The (100) surface of SrMgZnGa2 in I-4m2 (4.4 Å film) was studied in PBEsol (remark: doubtful), where its D(E) averaged from about 0.2 eV below to about 0.2 eV above E_F equals 0.500 states/eV per atom.
The (100) surface plane of Mg₃Y₂Co₂ in #65 (3.7 Å thick) was studied in HSE06, where its D(E) averaged from about 0.2 eV below to about 0.2 eV above E_F equals 0.389 states/eV per atom, its spin polarisation near the Fermi level equals 9.58 % and its largest atomic spin magnetic moment equals 1.841 μ_B.
The (11-20) surface of BaPdAgZn in R3m (11.2 Å film) was studied in r2SCAN, where its D(E) averaged from about 0.2 eV below to about 0.2 eV above E_F equals 0.432 states/eV per atom.
The (11-20) surface plane of YInSn in #156 (6.9 Å thick) was studied in PBEsol, where its D(E) averaged from about 0.2 eV below to about 0.2 eV above E_F equals 0.701 states/eV per atom.
Within r2SCAN+rVV10, the (101) surface of Ti4CoGe3 in I4/mcm (11.0 Å film) is found to have a D(E) averaged from about 0.2 eV below to about 0.2 eV above E_F of 0.876 states/eV per atom.
Within HISS, BaPdAs in #187 is found to have a D(E) averaged from about 0.2 eV below to about 0.2 eV above E_F of 0.315 states/eV per atom and a mean carrier speed at the Fermi energy of 7.866 10⁵ m/s.
The (100) surface plane of SrNi₂P₂ in #139 (11.7 Å thick) was studied in HISS, where its D(E) averaged from about 0.2 eV below to about 0.2 eV above E_F equals 0.395 states/eV per atom.
Within optB86b-vdW, Ni₅GaSe₂ in #139 is found to have a D(E) averaged from about 0.2 eV below to about 0.2 eV above E_F of 0.543 states/eV per atom.